Computed values

* Al(N(CH3)2)3* on Al-terminated Ni2Al3(10-11): rev-vdW-DF2 (remark: this method missed its lab check on binding energies) adsorption Gibbs free energy ΔG_ads(T, p) at T = 200 °C and p = 10 Pa, harmonic approximation -1.65 eV, adsorption Gibbs free energy ΔG_ads(T, p) at T = 300 °C and p = 10 Pa, harmonic approximation -1.34 eV, adsorption Gibbs free energy ΔG_ads(T, p) at T = 400 °C and p = 10 Pa, harmonic approximation -1.04 eV